Simulation summary

The reaction Ta-O-H* + GaMe3 → Ta-O-GaMe2* + CH4 (next cycle's ligand exchange; following O-H* + TaCl5 → O-TaCl4* + HCl and then O-TaCl4* + H2O → O-TaCl3(OH)* + HCl and then O-TaCl3(OH)* + H2O → O-TaCl2(OH)2* + HCl and then O-TaCl2(OH)2* + H2O → O-TaCl(OH)3* + HCl and then O-TaCl(OH)3* + H2O → O-Ta(OH)4* + HCl; the grafted Ta is bonded to one O and one OH of the surface) on α-cristobalite SiO$_{2}$(101) slab with 4.9 single Si–OH groups per square nanometer of surface (1.63 nm² surface cell) was studied in r2SCAN+rVV10 (remark: other bonds change too), where its saddle-point distance R(H···C) of the bond formed in the reaction equals 1.43 angstrom, its saddle-point distance R(Ga···O) of the bond formed in the reaction equals 3.04 angstrom, its TS bond length of the scissile O-H bond equals 1.20 angstrom, its TS bond length of the scissile Ga-C bond equals 2.20 angstrom and its lower bound on the magnitude of the TS imaginary frequency equals 916 cm⁻¹.